DFT results

When an O atom (neighbours Zn at 1.92 Å (which has 4 O), Zn at 1.95 Å (4 O), In at 2.15 Å (6 O); 2.3 Å from the defect) at an O vacancy (charge +2; the missing O was bonded to 2 In, 1 Ga and 1 Zn; nearest metals In at 1.9 Å, Zn at 2.0 Å, Ga at 2.4 Å, In at 2.6 Å and Zn at 3.2 Å) in amorphous In-Ga-Zn oxide (In:Ga:Zn = 1:1:4) is calculated with LAK with a full core hole on r2SCAN geometries (remark: such values missed their lab check; a learned potential made the glass), the ΔE_onset (O K-edge XAS, relative to the same atom without the defect) is 0.10 eV and the change in oxygen K-edge X-ray absorption centroid energy from that of the same atom without the defect is -0.28 eV.

When an O atom (neighbours Zn at 1.99 Å (which has 4 O), Zn at 2.00 Å (4 O), Ga at 2.06 Å (5 O), In at 2.25 Å (5 O); 2.3 Å from the defect) at an O vacancy (charge +2; the missing O was bonded to 1 In, 1 Ga and 2 Zn; nearest metals Zn at 1.8 Å, Zn at 1.8 Å, Ga at 2.7 Å, In at 3.0 Å and Zn at 3.0 Å) in a-InGaZnO4 (cooling rate 3 K/ps) is calculated with LAK with a full core hole on r2SCAN geometries (remark: such values missed their lab check; a learned potential made the glass; includes a lasting rearrangement of the glass), the ΔE_onset (O K-edge XAS, relative to the same atom without the defect) is -0.17 eV and the change in oxygen K-edge X-ray absorption centroid energy from that of the same atom without the defect is -0.24 eV.